Computed values

r2SCAN+rVV10 predicts that tetragonal ThNI in P4/nmm has a calculated difference between the minimum direct gap and the fundamental band gap of the freestanding monolayer of 0.09 eV, a depth of the highest occupied state below the vacuum level in an isolated layer of 6.18 eV, a vacuum potential step across an isolated monolayer of 0.00 eV, a calculated band gap increase from bulk to freestanding monolayer of 0.07 eV and a total magnetic moment per area of an isolated single layer of 0 μB per nm².

r2SCAN+rVV10 predicts that DyOCl in R-3m (remark: 4f levels left out) has a calculated difference between the minimum direct gap and the fundamental band gap of the freestanding monolayer of 0.33 eV, a depth of the highest occupied state below the vacuum level in an isolated layer of 8.35 eV, a vacuum potential step across an isolated monolayer of 0.00 eV, a calculated band gap increase from bulk to freestanding monolayer of 0.11 eV and an energy per unit area required to peel a layer from the bulk of 13.4 meV/Å^2.

optB86b-vdW gives TlF-I a calculated difference between the minimum direct gap and the fundamental band gap of the freestanding monolayer of 0.00 eV, a depth of the highest occupied state below the vacuum level in an isolated layer of 5.91 eV, a vacuum potential step across an isolated monolayer of 0.00 eV, a calculated band gap increase from bulk to freestanding monolayer of 0.74 eV and a total magnetic moment per area of an isolated single layer of 0 μB per nm².

r2SCAN+D4 gives monoclinic BiI$_{2}$Cl in C2/m a calculated difference between the minimum direct gap and the fundamental band gap of the freestanding monolayer of 0.25 eV, a depth of the highest occupied state below the vacuum level in an isolated layer of 6.70 eV, a vacuum potential step across an isolated monolayer of 0.00 eV, a calculated band gap increase from bulk to freestanding monolayer of 0.07 eV and a total magnetic moment per area of an isolated single layer of 0 μB per nm².

r2SCAN+D4 predicts that CdI2-type GeI$_{2}$ in P$\bar{3}$m1 has a calculated difference between the minimum direct gap and the fundamental band gap of the freestanding monolayer of 0.35 eV, a depth of the highest occupied state below the vacuum level in an isolated layer of 6.05 eV, a vacuum potential step across an isolated monolayer of 0.00 eV, a calculated band gap increase from bulk to freestanding monolayer of 0.20 eV and a total magnetic moment per area of an isolated single layer of 0 μB per nm².

r2SCAN+rVV10 gives TlCl in Cmcm a calculated difference between the minimum direct gap and the fundamental band gap of the freestanding monolayer of 0.00 eV, a depth of the highest occupied state below the vacuum level in an isolated layer of 5.69 eV, a vacuum potential step across an isolated monolayer of 0.00 eV, a calculated band gap increase from bulk to freestanding monolayer of 1.30 eV and a total magnetic moment per area of an isolated single layer of 0 μB per nm².

r2SCAN+rVV10 predicts that orthorhombic TlOBr in Pmmn has a calculated difference between the minimum direct gap and the fundamental band gap of the freestanding monolayer of 0.07 eV, a depth of the highest occupied state below the vacuum level in an isolated layer of 7.46 eV, a vacuum potential step across an isolated monolayer of 0.00 eV, a calculated band gap increase from bulk to freestanding monolayer of 0.44 eV and a total magnetic moment per area of an isolated single layer of 0 μB per nm².

rev-vdW-DF2 predicts that rhombohedral Sn$_{2}$SeI$_{2}$ in R$\bar{3}$m has a calculated difference between the minimum direct gap and the fundamental band gap of the freestanding monolayer of 0.00 eV, a depth of the highest occupied state below the vacuum level in an isolated layer of 5.56 eV, a vacuum potential step across an isolated monolayer of 0.00 eV, a calculated band gap increase from bulk to freestanding monolayer of 0.38 eV and a total magnetic moment per area of an isolated single layer of 0 μB per nm².